Q: What does HSE give for SrAlSiN<sub>3</sub> (space group Cc, monoclinic)?
A: The computed bandgap is 4.6 eV.

Task: estimate the GGA-PBEsol result for the (2-1-12) face of Ti<sub>6</sub>CN (space group P-31c, trigonal).
Answer: vacuum work function 3.9 eV

Task: estimate the HSE result for silver tellurate (Ag<sub>2</sub>TeO<sub>4</sub>) (space group C2/c, monoclinic).
Answer: computed bandgap 1.2 eV

Task: estimate the r²SCAN result for BiAlO<sub>4</sub> (space group Cmmm, orthorhombic) (remark: with most of the surface rearranged).
Answer: degree of elongation of the equilibrium particle shape 1, degree of flatness of the equilibrium particle shape 1, Wulff area fraction of the main facet family 27 %, mean specific surface energy of the Wulff polyhedron 0.908 J m-2, formation energy of a 5-nanometer particle -1.758 eV per atom and particle sphericity from the Wulff construction 0.94

Q: What does r²SCAN give for CaHf(BO<sub>3</sub>)<sub>2</sub> (space group R-3, rhombohedral)?
A: The volumetric mass density is 4.97 g/cm3, the energy above the lowest-energy combination of other phases is -2 meV atom⁻¹ and the cohesive energy is 6.98 eV per atom.

Q: What does HSE give for Ba3Ag2S4 (space group C2/c)?
A: The computed bandgap is 2.9 eV.

Task: estimate the the RPA on formation and cohesion (on r2SCAN's orbitals) result for Sc<sub>4</sub>GaS<sub>3</sub> (space group I4/mmm, tetragonal).
Answer: compound formation energy from RPA total energies -1.68 eV per atom and cohesive energy E<sub>coh</sub> from ACFDT-RPA 5.01 eV per atom

Task: estimate the r²SCAN result for Y4UPd15 (space group P4/mmm) (remark: the magnetic order is undecided).
Answer: net spin moment 0.1 Bohr magnetons per atom

Task: estimate the r2SCAN+rVV10 result for CuNbO<sub>3</sub>F (space group P-1, triclinic).
Answer: highest magnetic moment on any atom 0.70 μ_B, magnetisation μ<sub>0M</sub> 0.00 T and energy by which FM order is favored over the best competing order -8 meV per magnetic atom

Q: What does r2SCAN0 give for Na<sub>3</sub>LuF<sub>6</sub> (space group R3, rhombohedral)?
A: The net spin moment is 0.0 Bohr magnetons per atom.

Task: estimate the r²SCAN result for NaPd<sub>2</sub>Si<sub>2</sub> (space group I4/mmm, tetragonal).
Answer: volumetric mass density 5.72 g/cm3, energy above the lowest-energy combination of other phases 25 meV atom⁻¹, cohesive energy 4.21 eV per atom and total DOS at the Fermi energy 0.38 per eV per atom

Q: What does r²SCAN give for a neutral Mg vacancy (V<sub>Mg</sub>) in Mg<sub>2</sub>Pt<sub>3</sub>Sn<sub>2</sub> (space group R3m, rhombohedral) (Mg-rich chemical potentials)?
A: The defect formation enthalpy ΔH<sub>f</sub> is 1.7 eV.